DFT results

alpha-Al2O3 (R-3c), La on Al's site next to La on Al's site, charge -1, spin 1/2, about C1 symmetry, nucleus: La with 10 O at 2.18 to 3.04 Å, part of the defect and with the most spin; r2SCAN on HSE06 geometries (remark: hardly checked against measurements for such a metal; the orbital term is left out, and may be large; the isotropic part lacks core polarization); isotropic HFCC for lanthanum-139 229 MHz; ¹³⁹La dipolar hyperfine term A_dip (A∥ = A_iso + 2A_dip) 7.83 MHz